Calculated properties

LAK on r2SCAN geometries gives heavily doped β-Ga2O3 (C2/m) in which H occupies 1.11% of the O positions (N_H = 6.3×10²⁰ cm⁻³) (ordered neutral dopants, 3 Ga neighbors (1 tetrahedral), undoped-host lattice (r2SCAN), site sym. m, w/o SOC) (remark: the same calculation in HSE06 missed its lab check; another form is close in energy, and other methods may prefer it) a calculated change in the band gap on doping (between the host-like band edges) of 0.079 eV.

optB88-vdW//rev-vdW-DF2 predicts that O3* on O-precovered Ir(111), 9.7 O nm⁻² (A = 1.03 nm²) (remark: the same calculation in rev-vdW-DF2 missed its lab check on clean surfaces; the layer rearranges into a higher form than its reference, and a lower one may exist; it may split as it lands; an adsorbed state may be short-lived; the search may have missed a lower arrangement of the layer) has a change in adsorption energy from the clean surface (positive if weaker) of 1.10 eV.

r2SCAN on r2SCAN+rVV10 geometries predicts that an isolated slab with 8 metal-atom layers built from bulk P42/nmc HfO2 in the (112) orientation (indices based on a 3.6 × 3.6 × 5.2 Å unit cell, F substituted for 3 O per 36 Å² on each face, 2 F per O removed) (remark: not checked against measurements) has an energy of the crystal that it was cut from relative to the bulk monoclinic (P21/c) phase of 147.5 meV per cation.

DFT-HSE06 gives Ga on Si's site in 4H-SiC (P63mc) (on the 2b site with 4 C neighbours at a mean 1.89 Å) (remark: a further charge may be stable; not checked against measurements) a highest stable charge of 0.00 e and a lowest stable charge of -1 e.

HSE06 + Boltzmann transport with a constant relaxation time predicts that LaPtGa (Pnma) (r2SCAN structure, axes b < a < c) (remark: the same calculation in r2SCAN missed its lab check on Hall coefficients for a constant mean free path; the mean Hall coefficient's sign depends on the scattering that is assumed) has an ordinary weak-field Hall coefficient at 295 K (negative if electron-like) (field along a) of 4.41 ×10⁻¹⁰ m³/C, an ordinary weak-field Hall coefficient at 295 K (negative if electron-like) (field along b) of -3.86 ×10⁻¹⁰ m³/C, an ordinary weak-field Hall coefficient at 295 K (negative if electron-like) (field along c) of 3.33 ×10⁻¹⁰ m³/C and an ordinary weak-field Hall coefficient at 295 K (negative if electron-like) (averaged over directions) of 1.29 ×10⁻¹⁰ m³/C.

transition-state theory on r2SCAN+rVV10 predicts that the reaction SiCl2(g) + Cl* → SiCl3* (insertion in a surface bond) at a surface Ge atom on Cl/Ge(001)-(2×1) (surface supercell of 2.56 nm²) (remark: not checked against measurements) has a log10 of the rate of crossing the barrier in s⁻¹ (from the gas at 1 Torr, per free site, 300 °C) of 2.2, a log10 of the rate of crossing the barrier in s⁻¹ (from the gas at 1 Torr, per free site, 400 °C) of 2.1, a log10 of the rate of crossing the barrier in s⁻¹ (from the gas at 1 Torr, per free site, 500 °C) of 2.0, a log10 of the rate constant of crossing the barrier in s⁻¹ (from the adsorbed state, 300 °C) of 11.0, a log10 of the rate constant of crossing the barrier in s⁻¹ (from the adsorbed state, 400 °C) of 11.1 and a log10 of the rate constant of crossing the barrier in s⁻¹ (from the adsorbed state, 500 °C) of 11.2.

RPBE on rescaled r2SCAN geometries gives a free-standing 0.75 nm thick (100) film of RuAl (Pm-3m) (5 atomic layers, both faces Al-terminated, with 5.6 N atoms/nm² adsorbed in an ordered layer on the top face) a density of states at the Fermi level (per atom of the conductor) of 0.442 states/(eV atom).

ωB97M-V/C-PCM//B3LYP-D4 gives the aqueous cleavage of the Hf-O bond of Hf(OH)3-OTi(OH)3 (a cluster model of doped or mixed HfO2) by water (hydrolysis in pure H₂O, 3 explicit waters in addition to the reactants) (remark: this method missed its lab check; includes the metal's uptake of water; the metal may hold too few waters; forms with a further bridge, which can be much lower, were left out) a Gibbs energy of the reactant complex relative to the separated reactants (25 °C) of -86.0 kJ/mol, a Gibbs energy of the transition state relative to the separated reactants (Hf-O breaks, 25 °C) of 6.3 kJ/mol and a Gibbs energy of the product complex relative to the separated reactants (25 °C) of -36.6 kJ/mol.